DFT results

According to hybrid DFT (HSE06), interstitial H near the interface of HfSiO4 on Si(001) (7.9 Å into the Si from interface 2, the lower (001) face of Si against HfSiO4, bonded to 2 Si at charge +1, bonded to 1 Si at charge -1) (remark: one site in one model; this method missed its lab check) has a transition level above valence band of Si (+1/-1) of 0.78 eV, a transition level below conduction band of Si (+1/-1) of 0.34 eV, a transition level above valence band of amorphous HfSiO4 (+1/-1) of 4.04 eV and a transition level below conduction band of amorphous HfSiO4 (+1/-1) of 1.86 eV.
According to DFT (r2SCAN), interstitial hydrogen near the interface between SiO₂ and Si(111) (0.8 Å from interface 1 into the Si, q = +1: bonded to 2 Si, q = -1: bonded to 1 Si) (remark: one site in one model; its depth differs with its charge; the same calculation in HSE06 missed its lab check) has a transition level above valence band of Si (+1/-1) of 0.69 eV.